Computed values

compound  symmetry  case  method  remark  result
ZnCd4SSe4  Imm2  -  DFT-PBEsol  -  minimum optical phonon frequency ω_min at the Γ point (imaginary modes negative) 34.02 1/cm
Al2In3As5  Imm2, no. 44  -  sX-LDA  -  calculated VBM–CBM gap 0.87 eV
GaAlMgO4  Imma, no. 74  -  DFT-HSE06  -  average bond length from Ga to its 6 closest atoms 1.984 Å
Pd2AuAl3  P4/mmm  on the lattice of Pd2NiAl3  HSE12s  -  calculated VBM–CBM gap 0.00 eV
SrCa2Zn2  Cmmm  -  DFT-PBEsol  -  lattice parameter a 4.424 Å; unit-cell parameter b 16.26 Å; c-axis lattice parameter 4.229 Å; calculated density 3.260 g/cm³; mean NN distance 2.950 Å
CaBaGe4Se10  P1, no. 1  -  mBJ  -  calculated VBM–CBM gap 0.89 eV
Cu2NaAsTe4  I-42m, no. 121  -  DFT-PBEsol  without LO-TO splitting  top zone-centre optical mode 202 1/cm
In2ScN3  Immm, no. 71  -  DFT-PBEsol  without LO-TO splitting  top zone-centre optical mode 519 1/cm
Hf2P2TeSe  Imm2, no. 44  -  BEEF-vdW  -  heat of formation -0.89 eV atom⁻¹
MoFr2OI5  I4mm, no. 107  -  DFT-HSE06  not the ground state  calculated VBM–CBM gap 1.68 eV
AlY2C  R-3m, no. 166  -  LDA (VWN)  -  electronic DOS in a window of about ±0.2 eV centered on the Fermi energy 0.765 states/eV per atom; ⟨vF⟩ 2.893 10⁵ m/s
Al3CuY2  P3m1, no. 156  -  DFT-PBEsol  -  resistivity ρ at 300 K 40.3 micro-ohm cm